formula  symmetry  system  method  surface energy [J/m²]
L12 InLa3  Pm-3m, cubic  (111) face, 14.7 Å thin film  SevenNet-0 (machine-learned potential)  0.5
Mn  Fm-3m, cubic  (111) face, 6.1 Å thin film  MEAM (force field)  1.3